Calculations on a free-standing (101) film of 8 cation layers cut from polar orthorhombic (Pca21) HfO2 (polar axis c, at +3% biaxial strain, with 1 × (OH⁻ added on the positive face and H⁺ added on the negative face) per 39 Å² cell) with r2SCAN+rVV10 (remark: not checked against measurements) yield an average bond length of 2-fold coordinated O at the positive polar surface of 1.98 Å, a ⟨q<sub>Bader</sub>⟩ of O_2c at the positive polar surface of -1.23 e, an average bond length of 3-fold coordinated O at the positive polar surface of 2.12 Å, a ⟨q<sub>Bader</sub>⟩ of O_3c at the positive polar surface of -1.31 e, a mean bond length ⟨d⟩ between OH and its 1 cation neighbour on the face with positive bound charge of 1.93 Å and an average QTAIM charge of OH with 1 cation neighbor at the surface with positive polarization charge of -0.63 e.
With r2SCAN+rVV10, we obtain for a free-standing (001) slab of polar orthorhombic (Pca21) Hf<sub>0.5</sub>Zr<sub>0.5</sub>O<sub>2</sub> with 6 cation layers (polarization along c, alternating Hf and Zr planes, 1 Cl⁻ adsorbed on the positive surface and as many H⁺ on the negative surface per 26 Å² cell) (remark: not checked against measurements) a mean bond distance from O to its 2 nearest-neighbor cations at the surface the polarization points away from of 2.01 Å, a mean net atomic charge from Bader analysis for oxygen bonded to 2 cations on the face at the negative end of the polarisation of -1.24 e, a mean bond distance from O to its 3 nearest-neighbor cations at the surface the polarization points away from of 2.17 Å, a mean net atomic charge from Bader analysis for oxygen bonded to 3 cations on the face at the negative end of the polarisation of -1.35 e, a mean bond distance to the cations for 2-coordinate OH on the negatively polarised face of 2.18 Å and an average Bader charge q<sub>B</sub> of OH bridging 2 cations on the negatively polarised face of -0.68 e.
With r2SCAN+rVV10, we obtain for a free-standing (011) film of 8 cation layers cut from monoclinic (P21/c) ZrO2 (2×1 cell, bare) (remark: not checked against measurements) an average metal–oxygen bond distance for surface O bonded to 2 cations of 1.98 Å, a mean Bader charge q<sub>B</sub> of μ_2-O at the surface of -1.21 e, an average metal–oxygen bond distance for surface O bonded to 3 cations of 2.14 Å and a mean Bader charge q<sub>B</sub> of μ_3-O at the surface of -1.33 e.